{"compound": "orthorhombic NaBF4", "system": "(001) surface plane, 10.4-Å-thick slab", "method": "DFT-r2SCAN", "surface formation energy [J/m2]": 0.2}
{"compound": "corundum V2O3", "space_group": "R-3c", "method": "DFT-PBE", "net magnetization [μB per atom]": 0.4}
{"compound": "Ag2MgC2O6", "space_group": "P-1", "method": "DFT-PBE", "effective mass of electrons [m₀]": 0.62}
{"compound": "VNbC2", "space_group": "R-3m", "method": "DFT-PBEsol", "N(E) within ~0.4 eV of E_F [states/eV per atom]": 0.443}
{"compound": "ordered In0.25Ga0.75Se", "space_group": "P3m1", "method": "DFT (LDA)", "calculated width of the largest electronic gap close to E_F [eV]": 0.404, "calculated HOMO-LUMO gap [eV]": 0.404}
{"compound": "Ag12AlSiSb2", "space_group": "Fmm2", "method": "DFT-PBEsol", "calculated E_gap [eV]": 0.0}
{"compound": "InSb", "space_group": "Pmmn", "system": "(010) surface, 17.5 Å film", "method": "DFT-PBEsol", "N(E) within ~0.2 eV of E_F [states/eV per atom]": 0.455}
{"compound": "ordered AlAs0.75P0.25", "space_group": "P-43m", "method": "GFN1-xTB (tight binding)", "bulk modulus K [GPa]": 69}